DFT results

Q: What does r2SCAN+D3(BJ) give for a neutral N vacancy (next to 6 Ti) in ZrTi4N5 (C2/m) (30-atom cell)?
A: The mean density of states in a window of roughly ±0.4 eV centred on E$_F$ is 0.422 states/eV per atom.

Q: What does PBE+D3(BJ) give for In-site Cd in HgIn$_2$ (I4/mmm, tetragonal) (25% Cd)?
A: The mean density of states in a window of roughly ±0.4 eV centred on E$_F$ is 0.388 states/eV per atom.

Task: estimate the r2SCAN result for a neutral Sr monovacancy in SrCu$_2$Sb$_2$ (P4/nmm, tetragonal) (30-atom cell).
Answer: mean density of states in a window of roughly ±0.4 eV centred on E$_F$ 0.334 states/eV per atom

Q: What does r2SCAN give for a neutral Pb vacancy in PbCdTe2 (R-3m) (28-atom cell) (remark: doubtful)?
A: The mean density of states in a window of roughly ±0.4 eV centred on E$_F$ is 0.293 states/eV per atom.

Q: What does r2SCAN give for a neutral B vacancy (site 2 of 2) in ReRuB4 (P-6m2) (24-atom cell)?
A: The mean density of states in a window of roughly ±0.4 eV centred on E$_F$ is 0.259 states/eV per atom.

Q: What does RPBE give for Hf-site Nb in FeB-type HfSi (25% Nb)?
A: The mean density of states in a window of roughly ±0.4 eV centred on E$_F$ is 0.382 states/eV per atom.

Q: What does r2SCAN give for Co substituting for Os in ThOs2Si2 (I4/mmm) (1 in 10)?
A: The mean density of states in a window of roughly ±0.4 eV centred on E$_F$ is 0.430 states/eV per atom.

Task: estimate the r2SCAN result for Pd (Fm-3m) (remark: doubtful).
Answer: mean density of states in a window of roughly ±0.4 eV centred on E$_F$ 1.567 states/eV per atom